Task: estimate the GGA-PBEsol result for a Hg_Li center in LiNbO3-type LiUO3 (sublattice concentration 1/8).
Answer: total spin moment ms of the cell 7 μB and largest single-site spin moment (m_max) 0.803 μB

Q: What does DFT-LDA give for the (10-10) surface of PtAg5 (P-62m) (12.8 Å film)?
A: The electron work function is 4.6 eV.

Task: estimate the rev-vdW-DF2 result for tetragonal YCo2Si2 (I4/mmm) (remark: doubtful: it includes the strain energy of another functional's geometry).
Answer: enthalpy of formation -0.9 eV per atom

Q: What does r2SCAN meta-GGA give for orthorhombic VPd11(010) surface (Cmmm) (17.4 Å slab)?
A: The calculated band gap Eg is 0.0 eV.

Q: What does r2SCAN meta-GGA give for an Al_Li center in cubic LiEuH3 (Pm-3m) (sublattice concentration 1/7)?
A: The D(E) averaged from about 0.4 eV below to about 0.4 eV above EF is 0.132 states/eV per atom, the spin polarization near the Fermi level is 87.67 %, the total spin moment ms of the cell is 50.98 μB and the largest single-site spin moment (m_max) is 6.921 μB.

Q: What does GGA-PBEsol give for tetragonal Mg3SnSe4(100) surface (I-42m) (12.3 Å slab)?
A: The VBM depth below vacuum is 5.3 eV.

Task: estimate the r2SCAN meta-GGA result for monoclinic HgGeSe(100) surface (P21/m) (3.9 Å slab) (remark: doubtful: this method may have relaxed the cell to another structure than the given one).
Answer: calculated band gap Eg 1.4 eV

Q: What does HSE06 hybrid DFT give for Zr substituting for Sc in KNa2ScBr6 (R3) (1 in 4)?
A: The unit-cell edge length a is 7.462 angstrom, the lattice parameter c is 20.28 angstrom, the mean distance between the dopant and its 6 nearest neighbours is 2.721 angstrom and the atomic volume change ΔΩ/Ω0 is 0.448 %.

Task: estimate the rev-vdW-DF2 result for Si substituting for In (site 4 of 5) in In5GaTe4Se2 (P3m1) (1 in 15).
Answer: D(E) averaged from about 0.4 eV below to about 0.4 eV above EF 0.403 states/eV per atom

Q: What does r2SCAN meta-GGA give for a Zr_V center in cubic V2MoIr (Fm-3m) (sublattice concentration 1/16)?
A: The D(E) averaged from about 0.4 eV below to about 0.4 eV above EF is 1.032 states/eV per atom.

Q: What does HSE06 hybrid DFT give for the (10-10) surface of V2GaC (P63/mmc) (12.6 Å film)?
A: The calculated band gap Eg is 0.0 eV.

Task: estimate the DFT-LDA result for Sn substituting for Ga (site 1 of 3) in Ga3Al3AsSb5 (Pm) (1 in 6) (remark: doubtful: it includes the strain energy of another functional's geometry).
Answer: substitutional energy 0.9 eV